Q: What does r2SCAN+rVV10 on r2SCAN geometries give for an extra Ni atom in organosilicate glass (SiCOH) with one methyl group to each Si (charge +2, Fermi level at mid-gap, mean over cells' lowest sites) (remark: not checked against measurements; the glass is a bond-switching model)?
A: The solution energy relative to bulk Ni is 4.85 eV and the incorporation energy relative to an isolated Ni atom is 0.00 eV.

Q: What does r2SCAN ΔSCF on r2SCAN+rVV10 geometries give for a surface Hf atom (bonded to 3 O and 4 F, and to P of the adsorbate; 2.1 Å below the adsorbate-free surface's top heavy atom) beside intact adsorbed PH3 on fluorinated monoclinic HfO2(-111), with 18.3 F per nm² (coverage 0.76 per nm²) (remark: its lab check passed, but had no case like this; the surface is metastable, as it has a lower form; its calibration, in a metal, may not carry over; a bond of the surface opens; less sure for a transition metal in a compound)?
A: The Hf 4f7/2 core-level binding energy (CLBE, from the surface's pre-adsorption vacuum level, aligned to one measured peak) is 24.70 eV.

Q: What does r²SCAN give for an In atom (bonded to 5 O; 3.20 Å from the defect) at an O vacancy (charge +2; the missing O was bonded to 3 In; nearest metals In at 1.9 Å, In at 2.2 Å, In at 2.5 Å, In at 3.0 Å and In at 3.2 Å) in amorphous In-Zn oxide (In:Zn = 2:1) (remark: not checked against measurements; a learned potential made the glass; without the cell's charged background, about 0.2 eV higher per unit of positive charge; with the core hole its sign may differ)?
A: The initial-state chemical shift of the In 1s binding energy from its mean in the defect-free film is 0.34 eV and the change in the atom's initial-state In 1s binding energy on introducing the defect is -0.16 eV.

Task: estimate the r²SCAN result for a suspended (10-11)-oriented film, 2.95 nm in thickness, of Re (space group #194) (film of 28 atomic layers, two Re-terminated surfaces cut 0.35 Å above the underlying layer, conduction along [1-210] at 300 K, site-projected using atomic spheres).
Answer: proportion of the total ballistic conductance G_bal in atomic plane 1, counting from the top 5.7 %, proportion of the total ballistic conductance G_bal in atomic plane 2, counting from the top 6.6 %, proportion of the total ballistic conductance G_bal in atomic plane 3, counting from the top 3.0 %, proportion of the total ballistic conductance G_bal in atomic plane 4, counting from the top 2.9 %, proportion of the total ballistic conductance G_bal in atomic plane 5, counting from the top 3.1 % and proportion of the total ballistic conductance G_bal in atomic plane 6, counting from the top 3.3 %

Q: What does r²SCAN give for Pb on Al's site in GaAl3P4 (space group P-43m) (an ordered alloy)?
A: The number of unpaired spins in charge state +1 is 0.0 and the number of unpaired spins in charge state 0 is 1.

Q: What does r²SCAN give for an ordered alloy with Si on 1 of 16 Ge sites in Ge (space group Fd-3m) (neutral Ge15Si cell of symmetry R3m, in tension along [111], other stresses relaxed) (remark: on a coarse k-mesh that may miss the band edges)?
A: The E_LUMO − E_HOMO at the r²SCAN σ_max (0 in case of carrier doping by the impurity) is 0.00 eV.

Task: estimate the harmonic transition-state theory on RPBE//rev-vdW-DF2 result for the reaction Si2H6* → 2 SiH3* on Si-terminated C54-TiSi2(111) precovered with 10.3 CH3 per nm² (cell cross-section 1.36 nm^2) (remark: the layer has a lower arrangement that the search missed; the barrier may be too high, as the path starts above the reactants' lowest state; the surface itself rearranges; the program warned about an electronic state; counts from the reactant's rearranged layer; the top may be too high, as its layer is in a higher form than the reactant's; may include a further rebuilding of the surface; the barrier may be too low, as DFT didn't follow the whole path).
Answer: log10 of the probability of reaction per impinging gas molecule at 300 °C, provided the layer does not block it -30.8

Task: estimate the harmonic transition-state theory on optB88-vdW//rev-vdW-DF2 result for the reaction Ru(tmm)(CO)3* → Ru(CO)3* + tmm* on Ru(10-15) precovered with 2.4 tmm per nm² (1.69 nm² cell, tmm: trimethylenemethane) (remark: the same calculation in rev-vdW-DF2 missed its lab check on clean surfaces' barriers; a ligand is bound by another atom than usual; the barrier may be far too high, as the path may not begin at the reactant's lowest pose; may be too fast, as any rise to the separated fragments isn't counted).
Answer: log10 of the forward rate constant in s⁻¹ at 200 °C 7.1, log10 of the forward rate constant in s⁻¹ at 300 °C 8.4 and log10 of the forward rate constant in s⁻¹ at 400 °C 9.3

Q: What does ωB97M(2) with measured sublimation enthalpies give for Ti(s) growth from the gas-phase reactants Ti(C6H6)2 + 18 H2 with 12 CH4 as the gaseous by-product (remark: the same calculation in ωB97M-V missed its lab check)?
A: The reaction enthalpy at 298 K is -11.60 eV.

Task: estimate the r²SCAN result for AlAs (space group #216) (compression ∥ [110], all other σ_ij = 0).
Answer: σ_true (compression positive) at compressive strain ε = 12% 19.0 GPa

Q: What does r²SCAN give for vacancy-mediated lithium diffusion in W2C (space group #162) (replacing tungsten, with a tungsten-site vacancy as its partner)?
A: The net Bader charge of the Li atom in the transition state is 0.84 e, the magnetic moment of Li at the transition state is 0 Bohr magnetons, the transition-state relaxation volume is -6.9 Å3, the shortest Li–C separation in the transition-state geometry is 2.04 angstrom and the shortest Li–W separation in the transition-state geometry is 2.62 angstrom.

Q: What does r2SCAN + Landauer transport give for the C11b MoSi2(110) / 4 atomic planes of bcc W(110) / C11b MoSi2(110) junction (stack listed bottom to top, 4:10:4 surface unit cells, maximum strain 0.7%, twist between close-packed rows of successive crystals 4° then 4°) (remark: this method missed its lab check on sharp joins of pure metals; an idealized interface; sensitive to the cell, as the crystal has few channels)?
A: The specific resistance is 18.1 fΩ m², the 1 − T̄ (T̄ = mean electron transmission probability) is 67.1 % and the conductance per area from the Landauer formula is 0.03717 ×10¹⁵ S/m².